DFT results

| Formula | Case | Theory | Remark | In 1s binding energy shift in the initial-state approximation, relative to the In mean in the pristine film [eV] | Initial-state chemical shift of the In 1s XPS binding energy from the same atom's defect-free value [eV] |
|---|---|---|---|---|---|
| amorphous InGaZnO₄ | In atom (bonded to 6 O; to 5 O without the defect; 2.71 Å from the defect) at interstitial H (charge +1; as a hydroxyl; nearest metals Zn at 2.4 Å, Zn at 2.5 Å, Zn at 2.6 Å, In at 2.7 Å and Zn at 2.9 Å) | DFT (r2SCAN) | not checked against measurements; a learned potential made the glass; includes a lasting rearrangement of the glass; without the cell's charged background, about 0.2 eV higher per unit of positive charge; with the core hole its sign may differ | -0.06 | 0.02 |